Computed values

When interstitial hydrogen near the Si4O5N2/Si(001) heterointerface (0.9 Å into Si from interface 2, 1 N bond(s) at q = +1, 1 Si bond(s) at q = -1) is calculated with TASK (remark: one site in one model; its depth differs with its charge; the same calculation in HSE06 missed its lab check), the energy of the +1/-1 charge transition level above the valence-band maximum of silicon is 0.67 eV.
When missing O atom near the interface of a HfO2 film on Si(001) (5.3 Å inside amorphous HfO2 from interface 1 between HfO2 and the upper (001) surface of Si, 3-fold Hf-coordinated site) is calculated with HSE (remark: one site in one model; one charge is only metastable; the glass itself may hold the carrier; this method missed its lab check), the energy of the +1/0 charge transition level above the valence-band maximum of silicon is 1.66 eV, the thermodynamic transition level (+1/0), energy below the conduction band minimum of Si is -0.54 eV, the ε(+1/0) − E_VBM, a-HfO2 is 4.02 eV and the (+1/0) charge transition level below the CBM of amorphous HfO2 is 1.54 eV.
We ran HSE on H at an interstitial site near the interface between (001)-oriented silicon and its SiO2 overlayer in model 2 (0.1 Å on the Si side of interface 2, coordinated by 2 Si at charge +1 and by 1 Si at charge -1) (remark: one site in one model; one charge is only metastable; this method missed its lab check) and found that its energy of the 0/-1 charge transition level above the valence-band maximum of silicon is 1.17 eV, its thermodynamic transition level (0/-1), energy below the conduction band minimum of Si is -0.04 eV, its ε(0/-1) − E_VBM, a-SiO2 is 4.90 eV and its (0/-1) charge transition level below the CBM of amorphous SiO2 is 2.57 eV.
We ran HISS on an O vacancy near the interface in Hf0.5Zr0.5O2/SiO2/Si(001) (0.8 Å into the amorphous SiO2 from interface 3, the second interface of SiO2 with Hf0.5Zr0.5O2, at a site bonded to 1 Hf + 1 Si + 1 Zr) (remark: one site in one model; one charge is only metastable; the defect moves or rebonds away from this site; not converged with the cell's size; the same calculation in HSE06 missed its lab check) and found that its energy of the +1/0 charge transition level above the valence-band maximum of silicon is -0.48 eV.
We ran HISS on missing N atom near the interface of a Si2N2O film on Si(001) (distance to interface 2 = 3.2 Å, in a-Si2N2O, Si coordination number 3) (remark: one site in one model; one charge is only metastable; the same calculation in HSE06 missed its lab check) and found that its energy of the +1/0 charge transition level above the valence-band maximum of silicon is 1.55 eV.
When interstitial H near the interface of Si3N4 on Si(001) (0.3 Å into the Si from interface 2, bonded to 1 N at charge +1, bonded to 1 N at charge -1) is calculated with HSE (remark: one site in one model; one charge is only metastable; the H stays a proton, with its electrons on the stack's own atoms; this method missed its lab check), the energy of the 0/-1 charge transition level above the valence-band maximum of silicon is 1.19 eV, the thermodynamic transition level (0/-1), energy below the conduction band minimum of Si is -0.07 eV, the ε(0/-1) − E_VBM, a-Si3N4 is 2.63 eV and the (0/-1) charge transition level below the CBM of amorphous Si3N4 is 1.82 eV.
We ran HISS on H_i near the interfaces of HfO2 with a SiO2 interlayer on Si(110) (2.7 Å into the amorphous SiO2 from interface 4, the lower (110) face of Si against SiO2, bonded to 1 O at charge +1, bonded to 1 H at charge -1) (remark: one site in one model; a metastable level in HSE06; the defect moves or rebonds away from this site; the same calculation in HSE06 missed its lab check) and found that its energy of the 0/-1 charge transition level above the valence-band maximum of silicon is 1.17 eV.